At the r²SCAN+rVV10 level, ML MoS2 contacted by TiN(100) shows a work of adhesion W_adh for rigid separation of 0.733 J/m², a vertical distance between the monolayer and the surface of 2.91 angstrom, a contact work function of 2.90 eV and a VL shift on addition of the two-dimensional layer of 1.45 eV.
According to r²SCAN+rVV10, monolayer α-In2Se3 (tetrahedral In down) on Cu(110) has a work of adhesion W_adh for rigid separation of 0.904 J/m², a vertical distance between the monolayer and the surface of 2.31 angstrom, a contact work function of 4.48 eV and a VL shift on addition of the two-dimensional layer of 1.04 eV.
At the r²SCAN+rVV10 level, ML MoSe2 contacted by Mo(100) (remark: the sheet didn't stay whole) shows a work of adhesion W_adh for rigid separation of 2.24 J/m², a contact work function of 3.92 eV and a VL shift on addition of the two-dimensional layer of 0.603 eV.
At the r²SCAN+rVV10 level, ML InSe contacted by RuO2(110) shows a work of adhesion W_adh for rigid separation of 0.385 J/m², a vertical distance between the monolayer and the surface of 2.27 angstrom, a contact work function of 5.46 eV and a VL shift on addition of the two-dimensional layer of -0.256 eV.
According to r²SCAN+rVV10, monolayer SnS on Fe(110) (remark: the sheet didn't stay whole) has a work of adhesion W_adh for rigid separation of 3.24 J/m², a vertical distance between the monolayer and the surface of 2.41 angstrom, a contact work function of 5.04 eV and a VL shift on addition of the two-dimensional layer of -0.199 eV.
According to r²SCAN+rVV10, ML MoS2 contacted by Mo(110) has a work of adhesion W_adh for rigid separation of 1.87 J/m², a vertical distance between the monolayer and the surface of 2.35 angstrom, a contact work function of 4.70 eV and a VL shift on addition of the two-dimensional layer of 0.171 eV.
According to r²SCAN+rVV10, ML BiOCl contacted by Ta(110) has a work of adhesion W_adh for rigid separation of 0.769 J/m², a vertical distance between the monolayer and the surface of 2.36 angstrom, a contact work function of 5.01 eV and a VL shift on addition of the two-dimensional layer of -0.782 eV.
According to r²SCAN+rVV10, ML WSSe (S side down) contacted by Ti(10-11) (remark: the sheet didn't stay whole) has a work of adhesion W_adh for rigid separation of 3.26 J/m², a vertical distance between the monolayer and the surface of 1.63 angstrom, a contact work function of 4.06 eV and a VL shift on addition of the two-dimensional layer of 0.190 eV.
At the r²SCAN+rVV10 level, monolayer ZrS3 on TiSe2 shows a work of adhesion W_adh for rigid separation of 0.271 J/m², a vertical distance between the monolayer and the surface of 3.35 angstrom, a contact work function of 5.50 eV and a VL shift on addition of the two-dimensional layer of -0.102 eV.
At the r²SCAN+rVV10 level, ML phosphorene contacted by Ru(0001) (remark: the sheet didn't stay whole) shows a work of adhesion W_adh for rigid separation of 3.66 J/m², a vertical distance between the monolayer and the surface of 1.98 angstrom, a contact work function of 5.15 eV and a VL shift on addition of the two-dimensional layer of -0.664 eV.
According to r²SCAN+rVV10, ML MoSe2 contacted by Ti3C2Cl2 has a work of adhesion W_adh for rigid separation of 0.271 J/m², a vertical distance between the monolayer and the surface of 3.45 angstrom, a contact work function of 4.53 eV and a VL shift on addition of the two-dimensional layer of 0.100 eV.
According to r²SCAN+rVV10, ML WSSe (Se side down) contacted by ZrN(100) has a work of adhesion W_adh for rigid separation of 0.875 J/m², a vertical distance between the monolayer and the surface of 3.05 angstrom, a contact work function of 2.16 eV and a VL shift on addition of the two-dimensional layer of 2.16 eV.